Calculations on Rb₂PdSe₁₆ (P-4b2) with r²SCAN+rVV10 shifted to the HSE06 gap yield a long-wavelength limit of the optical refractive index n∞ of 2.94, an ε∞ of 8.64, a refractive index at 589 nm of 3.78, a birefringence in the long-wavelength limit of 0.373, a birefringence value (Δn) at λ = 589 nm of 0.059 and a direct optical absorption onset E_onset at 1 μm⁻¹ of 1.86 eV.

With r²SCAN, we obtain for La₂Ir₂Si (C2/c) a ρλ figure of merit along the worst transport axis of 31.2 ×10⁻¹⁶ Ω m².

Calculations on Rb₃La₂YSe₆ (C2/m) with HSE06 yield a calculated Eg of 2.9 eV.

Calculations on Sr₂AcBiO₆ (P2₁/c) with r²SCAN yield an average Sr Bader charge of 1.62 e, an average Bi Bader charge of 2.57 e, an average Ac Bader charge of 2.24 e and an average O Bader charge of -1.34 e.